Computed values

LAK on r2SCAN geometries run on amorphous oxide with a metal composition of In:Ga:Zn = 5:1:6, In atom (bonded to 4 O; 3.86 Å from the defect) at an O vacancy (charge 0; the missing O was bonded to 1 In, 1 Ga and 1 Zn; nearest metals Ga at 1.5 Å, Zn at 1.7 Å, In at 2.4 Å, Zn at 3.2 Å and In at 3.7 Å) (remark: such values missed their lab check, which had only other elements; a learned potential made the glass) finished: ¹¹⁵In nuclear quadrupole coupling constant (C_Q) = 286 MHz
HSE06 on r2SCAN geometries run on amorphous ternary oxide containing indium and gallium in a mole ratio of 1 to 2, In atom (bonded to 6 O; 3.76 Å from the defect) at interstitial H (charge -1; as H on metal; nearest metals Ga at 1.5 Å, Ga at 2.2 Å, Ga at 2.8 Å, Ga at 3.1 Å and Ga at 3.7 Å) (remark: such values missed their lab check, which had only other elements; a learned potential made the glass; usually not the lowest form at this charge; includes a lasting rearrangement of the glass) finished: ¹¹⁵In nuclear quadrupole coupling constant (C_Q) = 152 MHz
HSE06 on r2SCAN geometries run on amorphous oxide with a metal composition of In:Ga:Zn = 10:1:1, In atom (with a share of the trapped electrons; neighbours O at 2.14, 2.18, 2.39 and 2.49 Å; nearest metal In at 3.20 Å; 1.79 Å from the defect) at an O vacancy (charge 0; the missing O was bonded to 3 In; nearest metals In at 1.8 Å, In at 1.8 Å, In at 3.0 Å, In at 3.2 Å and In at 3.5 Å) (remark: such values missed their lab check, which had only other elements; a learned potential made the glass; the sign means little, as η is near 1) finished: ¹¹⁵In nuclear quadrupole coupling constant (C_Q) = -254 MHz, asymmetry parameter η of the electric field gradient tensor = 0.96
HSE06 on r2SCAN geometries run on amorphous oxide with a metal composition of In:Ga:Zn = 2:1:2, In atom (bonded to 6 O at 2.12 to 2.26 Å), no defects, quench #3 (remark: such values missed their lab check, which had only other elements; a learned potential made the glass) finished: ¹¹⁵In nuclear quadrupole coupling constant (C_Q) = -89 MHz
LAK on r2SCAN geometries run on amorphous oxide with a metal composition of In:Ga:Zn = 1:2:1, In atom (bonded to 6 O; 3.54 Å from the defect) at interstitial H (charge +1; as a hydroxyl; nearest metals Ga at 2.5 Å, Ga at 2.5 Å, In at 2.6 Å, Ga at 2.9 Å and Ga at 3.3 Å) (remark: such values missed their lab check, which had only other elements; a learned potential made the glass) finished: ¹¹⁵In nuclear quadrupole coupling constant (C_Q) = 185 MHz
HSE06 on r2SCAN geometries run on amorphous oxide with a metal composition of In:Ga:Zn = 2:2:1, In atom (with a share of the trapped electrons; neighbours O at 2.17, 2.18, 2.20, 2.29 and 2.34 Å; nearest metal In at 2.83 Å; 4.95 Å from the defect) at interstitial H (charge -1; as a hydroxyl; nearest metals Ga at 2.4 Å, Zn at 2.4 Å, Ga at 2.6 Å, In at 2.8 Å and Zn at 2.9 Å) (remark: such values missed their lab check, which had only other elements; a learned potential made the glass; it may ionize in a larger cell; metals trap two of the electrons, and in HSE06 such forms are almost never as stable as charge +1) finished: ¹¹⁵In nuclear quadrupole coupling constant (C_Q) = 195 MHz, asymmetry parameter η of the electric field gradient tensor = 0.15
r2SCAN meta-GGA run on amorphous In-Ga-Zn oxide (In:Ga:Zn = 3:1:2), In atom (bonded to 6 O; to 5 O without the defect; 3.42 Å from the defect) at an O vacancy holding one H (charge +1; as H on metal; the missing O was bonded to 4 In; nearest metals In at 2.0 Å, In at 2.3 Å, In at 2.4 Å, In at 2.4 Å and In at 3.4 Å) (remark: such values missed their lab check, which had only other elements; a learned potential made the glass; the structure isn't a minimum in HSE06; includes a lasting rearrangement of the glass; the sign means little, as η is near 1) finished: ¹¹⁵In nuclear quadrupole coupling constant (C_Q) = -217 MHz, asymmetry parameter η of the electric field gradient tensor = 0.95
LAK on r2SCAN geometries run on amorphous ternary oxide containing indium and gallium in a mole ratio of 3 to 1, In atom (bonded to 6 O; 3.54 Å from the defect) at interstitial H (charge -1; as a hydroxyl; nearest metals In at 2.6 Å, In at 2.6 Å, In at 2.6 Å, In at 2.8 Å and In at 3.1 Å) (remark: such values missed their lab check, which had only other elements; a learned potential made the glass; it may ionize in a larger cell; metals trap two of the electrons, and in HSE06 such forms are almost never as stable as charge +1; includes a lasting rearrangement of the glass; the sign means little, as η is near 1) finished: ¹¹⁵In nuclear quadrupole coupling constant (C_Q) = -200 MHz
r2SCAN meta-GGA run on amorphous In-Ga-Zn oxide (In:Ga:Zn = 1:1:4), In atom (neighbours O at 2.04, 2.08, 2.09, 2.21 and 2.35 Å; nearest metal In at 3.12 Å; 2.43 Å from the defect) at an O vacancy (charge +2; the missing O was bonded to 2 In and 2 Zn; nearest metals Zn at 2.4 Å, In at 2.4 Å, In at 2.4 Å, Zn at 2.9 Å and Zn at 3.4 Å) (remark: such values missed their lab check, which had only other elements; a learned potential made the glass) finished: ¹¹⁵In nuclear quadrupole coupling constant (C_Q) = -207 MHz, asymmetry parameter η of the electric field gradient tensor = 0.74
HSE06 on r2SCAN geometries run on amorphous ternary oxide containing indium and gallium in a mole ratio of 1 to 1, In atom (bonded to 6 O at 2.10 to 2.28 Å), no defects, quench #1 (remark: such values missed their lab check, which had only other elements; a learned potential made the glass) finished: ¹¹⁵In nuclear quadrupole coupling constant (C_Q) = 108 MHz
LAK on r2SCAN geometries run on low-density a-InGaZnO4 model with ρ = 4.75 g·cm⁻³, In atom (neighbours O at 2.02, 2.03, 2.09 and 2.11 Å; nearest metal Zn at 2.97 Å; 2.18 Å from the defect) at an O vacancy (charge +2; the missing O was bonded to 2 In and 1 Zn; nearest metals In at 2.2 Å, Zn at 2.3 Å, In at 2.4 Å, Ga at 3.2 Å and In at 3.5 Å) (remark: such values missed their lab check, which had only other elements; a learned potential made the glass; includes a lasting rearrangement of the glass) finished: ¹¹⁵In nuclear quadrupole coupling constant (C_Q) = 320 MHz, asymmetry parameter η of the electric field gradient tensor = 0.53
HSE06 on r2SCAN geometries run on amorphous In-Ga-Zn oxide (In:Ga:Zn = 1:3:2), In atom (bonded to 6 O at 2.12 to 2.25 Å), defect-free, quenched sample 3 (remark: such values missed their lab check, which had only other elements; a learned potential made the glass) finished: ¹¹⁵In nuclear quadrupole coupling constant (C_Q) = 120 MHz